DFT results

interstitial O in amorphous In2O3, at a site where it rests at charge 0 as a peroxide ion, with O bonded to In at 2.12 Å, In at 2.20 Å, and O bonded to In at 2.17 Å, In at 2.21 Å, Fermi level at the conduction band minimum, against ½O2
functional: DD-PBE0
remark: a learned potential made the glass; not checked against measurements, and a related check on crystals missed; a single hole may be bound too weakly; one site in one model
ΔEf (charge -1): 0.87 eV

gas-phase reaction MoOCl4 + H2O → MoOCl3(OH) + HCl
functional: ωB97M(2)//PBE0-D3(BJ)
remark: not checked against measurements
reaction enthalpy at 298 K: 5.1 kJ/mol

α-Si3N4 (space group P31c), Zn on Si's site, on the 6c site with 4 N neighbours at a mean 1.73 Å
functional: DFT-r2SCAN
remark: the spin is unsure
unpaired-electron count n_unp at a net charge of 0: 2
unpaired-electron count n_unp at a net charge of -1: 1
unpaired-electron count n_unp at a net charge of -2: 0.0
Zn site-projected magnetic moment inside the PAW augmentation sphere, defect charge 0: 0.07 Bohr magnetons

gaseous Mg(NH2)(OtBu), name: amido(tert-butoxo)magnesium
functional: B2GP-PLYP-D3(BJ)//ωB97X-D3(BJ)
remark: not checked against measurements
first vertical ionization energy: 8.82 eV
AIE (cation rearranges): 8.56 eV
adiabatic electron affinity: 0.28 eV
vertical detachment energy of the anion: 1.07 eV

a stack of monoclinic HfO2(010) between Mo(110) electrodes with 5.6 more O per nm², interface 2
functional: LAK
remark: one small model of the interface; the same calculation in HSE06 failed its lab check
electron injection barrier from the gate Fermi level into the oxide conduction band: 1.36 eV

gas-phase reaction e + AsH(SiH3) → As(SiH3) + H⁺ + 2e
functional: CCSD(T)//ωB97X-D3(BJ)
remark: not checked against measurements
reaction threshold energy from thermochemistry at 0 K: 16.49 eV

reaction TaO2Br(g) → TaO2(g) + Br(g)
functional: PBE0-D3(BJ)//ωB97X-D3(BJ)
remark: not checked against measurements
bond cleavage energy at 0 K: 3.89 eV

a-SiO2/a-InGaZnO4 interface with a nearby oxygen vacancy, 1.3 Å into the amorphous SiO2 from interface 2, total charge +1, reaction: among the atoms of Si-H-Si, a step that breaks In-O, Zn-O, Zn-O, O-Si and Si-H and forms In-O, Zn-O, Si-Si and O-H
functional: HSE06 + transition-state theory with a kT/h prefactor
remark: one path at one site in one model; a more direct path may be much lower; an end point may not be fully relaxed; more than one step, with one saddle converged; not checked against measurements
lg(kf/s⁻¹), ZPE-corrected, at 125 °C: -27.7
lg(kf/s⁻¹), ZPE-corrected, at 400 °C: -10.9

free-standing Al2O3(001) (θ parent phase, C2/m, thickness of 6 cation layers), indexing cell: 11.8 × 2.9 × 5.6 Å, in-plane lattice: relaxed, reference area: as cut, surfaces: bare
functional: r2SCAN+rVV10
remark: not checked against measurements; the film left that phase as it relaxed, and what it became depends on the search
ECN of cation layer 1 from each surface, averaged over the two sides: 3.9
ECN of cation layer 2 from each surface, averaged over the two sides: 4.7
ECN of cation layer 3 from each surface, averaged over the two sides: 5.0

an isolated pair of neutral C and Os atoms, lowest electronic state found, classical scattering by the repulsive part of the potential, by centre-of-mass energy
functional: scalar-relativistic CCSD(T)
remark: not checked against measurements
elastic momentum-transfer cross section Qm at 100 eV: 2.55 Å²

an isolated pair of neutral Xe and Bi atoms, lowest electronic state found, relative to the separate atoms
functional: scalar-relativistic Hartree-Fock
remark: not checked against measurements; lacks spin-orbit coupling, which matters here
two-body interaction energy at 2 Å separation: 13.39 eV
two-body interaction energy at 2.2 Å separation: 7.668 eV
two-body interaction energy at 2.4 Å separation: 4.747 eV
two-body interaction energy at 2.6 Å separation: 3.279 eV
two-body interaction energy at 2.8 Å separation: 2.204 eV
two-body interaction energy at 3 Å separation: 1.354 eV

initially unpassivated NiAl(110) with iodine adsorbed to an areal density of 13.0 atoms/nm², simulation cell with a 0.92 nm² cross-section parallel to the surface
functional: r2SCAN+rVV10
remark: a rebuilt layer, which a real surface needn't reach; from a provisional projection
initial-state average ICOHP of the back bonds to Al left unbroken, for surface Ni that gains 1 added I neighbors: -1.55 eV
mean ICOHP per intact Ni–Al back bond in the modified surface, surface Ni carrying 1 added I: -1.57 eV

a free-standing (101) film of 5 cation layers cut from non-polar orthorhombic (Pbcn) ZrO2, indexed on a 5.0 × 5.6 × 5.2 Å cell, bare
functional: r2SCAN+rVV10
remark: not checked against measurements; the Pbcn crystal isn't quite a minimum; the film left that phase as it relaxed, and what it became depends on the search
interlayer separation Δz between cation planes 1 and 2 (plane 1 on the higher-vacuum-level side): 0.944 Å
interlayer separation Δz between cation planes 2 and 3 (plane 1 on the higher-vacuum-level side): 2.191 Å
interlayer separation Δz between cation planes 3 and 4 (plane 1 on the higher-vacuum-level side): 1.745 Å
interlayer separation Δz between cation planes 4 and 5 (plane 1 on the higher-vacuum-level side): 1.356 Å

gaseous In(MeCp)Me2, name: dimethyl(methylcyclopentadienyl)indium
functional: ωB97M-V//ωB97X-D3(BJ)
C 2p AO contribution to the ionized MO (vertical ionization): 90 %
H 1s AO contribution to the ionized MO (vertical ionization): 4 %
root-mean-square radius of the orbital emptied on vertical ionisation: 2.0 Å

glassy SiO_x at x = 1.5 (Si44O66 structural model), reaction Si-O + H2O → Si-OH + H-O of one molecule with one Si-O bond, at one 1.63 Å bond picked for a low product, with the attacked Si bonded to 4 O, and the leaving O to 2 Si at an angle of 153° to the bond, in the product
functional: r2SCAN+rVV10
remark: the glass is a bond-switching model
Bader effective charge of the Si being attacked: 3.27 e
net Bader charge on the departing O: -1.48 e
net atomic charge of the molecule's O from Bader analysis: -1.42 e
Bader effective charge of the H atom that undergoes transfer: 0.67 e

Si in place of one Rh atom 0.8 Å below the Si-terminated MnP-type RhSi(011) surface, indexed with b < a < c
functional: rev-vdW-DF2
remark: this method missed its lab check on pure metals; metastable, as a structure with a displaced host atom lies lower; reference state: a whole plane shifted sideways, so it may depend on the slab's size
segregation energy ΔE_seg referenced to a like site 3.3 Å beneath the surface (negative values favour this site): -0.53 eV

isolated neutral Au–Tl atom pair, lowest state found, referenced to the free atoms
functional: scalar-relativistic Hartree-Fock
remark: not checked against measurements; lacks spin-orbit coupling, which matters here
two-body interaction energy at 2 Å separation: 4.471 eV
two-body interaction energy at 2.2 Å separation: 0.871 eV
two-body interaction energy at 2.4 Å separation: -0.605 eV

TiN (space group Fm-3m), Ar trapped at a vacancy of Ti, Ar with 6 N and 12 Ti neighbors
functional: DFT-r2SCAN
remark: not checked against measurements; the small cell strains the interstitial, raising its energy
ZPE-uncorrected E_bind(Ar_i–vacancy) with attraction taken as positive: 6.59 eV
interstitial Ar–vacancy binding energy including zero-point energy (positive = attractive): 6.59 eV

CH3N(CH)NH2 adsorbed on Ni(111)
functional: RPBE//rev-vdW-DF2
remark: the same calculation in rev-vdW-DF2 missed its lab check
energy of formation from CH4(g), NH3(g) and H2(g): 4.39 eV

ZnO in the flat-layer P6_3/mmc-type hexagonal structure (planarity imposed), 16.7% of cation sites occupied by Be, cell and ions relaxed to zero stress, single Zn40Be8O48 SQS cell
functional: DFT-r2SCAN
remark: not checked against measurements
lattice constant a: 3.264 Å
lattice parameter c: 4.665 Å

Al-terminated C2/m CuAl(001) with one adsorbed N atom per cell, cut with its top layer 0.22 Å above the next (Al) layer, termination variant 1, 146 Å² surface cell, cell with β = 125°
functional: DFT-r2SCAN
remark: the bare face reconstructs in this cell
mean length of the Al–N bonds joining the added atoms to the substrate: 1.94 Å

α-quartz SiO2, Sb_Si, ground-state configuration in each charge state
functional: DFT-r2SCAN
remark: not checked against measurements
min eig(Pij), elastic dipole tensor, q = +1, EF − E_VBM = 0 (positive for expansion): -1.5 eV
median eigenvalue of Pij for q = +1 and EF = Ev (positive = lattice expansion): 2.0 eV
P1 in the +1 charge state for EF = Ev (elastic dipole principal values ordered P1 ≥ P2 ≥ P3, positive for dilatation of the crystal): 2.4 eV

gas-phase ion-pair formation e⁻ + Hf(MeCp)2 → Hf(MeCp)⁺ + MeCp⁻ + e⁻
functional: PBE0-D3(BJ)//ωB97X-D3(BJ)
remark: not checked against measurements; a ground state's spin is unsure
reaction threshold energy from thermochemistry at 0 K: 8.81 eV

amorphous InGaZnO4, O atom (of a hydroxyl; neighbours Ga at 1.95 Å (which has 4 O), In at 2.24 Å (6 O), In at 2.57 Å (5 O); H at 0.969 Å; 0.97 Å from the defect) at interstitial H (charge +1; as a hydroxyl; nearest metals Ga at 2.5 Å, In at 2.6 Å, In at 2.8 Å, Zn at 2.8 Å and Ga at 2.8 Å)
functional: DFT-r2SCAN
remark: such values missed their lab check; a learned potential made the glass
nuclear quadrupole coupling constant C_Q of ¹⁷O: -5.74 MHz
electric field gradient asymmetry parameter: 0.66

HfO2:Sc (Pca2₁, 12.5% cation-site substitution, 3.12% of O sites vacant for charge balance), one Hf28Sc4O62 quasi-random supercell as a single-domain (111) film, equibiaxial strain of 0%, Voigt axes set with 1 on the long axis and 3 on the polarization vector counted from the fluorite structure
functional: DFT-PBEsol
remark: not checked against measurements
C11: 362 GPa
C22: 379 GPa
C33: 380 GPa
C23: 127 GPa
C13: 111 GPa
C12: 143 GPa

Zr-site Cr in free-standing 1T-ZrSe2 single layer
functional: DFT-HSE06
remark: depends on the cell's size; a hybrid suits the metal reservoir poorly; a lower bound, as the guest's own compounds aren't counted; not checked against measurements
E^f(q = 0) at the Zr-rich limit, Cr chemical potential set by bulk bcc Cr: 3.19 eV
E^f(q = 0) at the Se-rich limit, Cr chemical potential set by bulk bcc Cr: -1.51 eV

gaseous CrBr⁺, cation of: chromium monobromide
functional: ωB97M-V//ωB97X-D3(BJ)
2S+1 (ground state): 5

freestanding HfO2 membrane with (001) faces and 4 cation layers, derived from the centrosymmetric Pbcn polymorph, clean slab, indexed to a 4.9 × 5.7 × 5.2 Å bulk cell
functional: r2SCAN on r2SCAN+rVV10 geometries
remark: not checked against measurements
E_surf (mean of both faces): 1.78 J m-2
energy measured from that of the bulk P21/c monoclinic structure: 871.3 meV per cation
total energy of the corresponding bulk phase relative to the bulk m-phase (P21/c): 92.7 meV per cation
vacuum-level difference ΔE_vac between the two sides (absolute value): 0.00 eV

anatase cell of 8 TiO2 units with 2 Sc and 1 W occupying Ti positions, stress-free Cm phase, most stable arrangement tested, ideal anatase frame with a ≤ b
functional: r2SCAN+rVV10
remark: not checked against measurements; functionals disagree on whether it's polar; includes local shifts around the defects
mean polar displacement Δ_Ti along a: 0.000 Å
mean Ti polar displacement ⟨ub⟩: 0.022 Å
mean Ti polar displacement ⟨uc⟩: 0.016 Å

NiCp2 adsorbed on bare W(110), coverage 0.88 per nm², intact
functional: r2SCAN+rVV10
remark: this method missed its lab check; partly dissociated, with a bond stretched by over 18%
adsorption energy E_ads (negative = exothermic): -5.28 eV

gaseous CoCp2, name: bis(cyclopentadienyl)cobalt
functional: ωB97M-V//ωB97X-D3(BJ)
Co 3d AO contribution to the excess-electron MO (optimized anion): 89 %
C 2p AO contribution to the excess-electron MO (optimized anion): 9 %
root-mean-square radius of the excess electron's orbital at the optimized anion geometry: 1.1 Å

amorphous In-Zn oxide (In:Zn = 1:3), Zn atom (bonded to 4 O at 1.91 to 2.06 Å), defect-free, quenched sample 1
functional: DFT-r2SCAN
remark: such values missed their lab check; a learned potential made the glass
C_Q(⁶⁷Zn): -21.6 MHz
electric field gradient asymmetry parameter: 0.83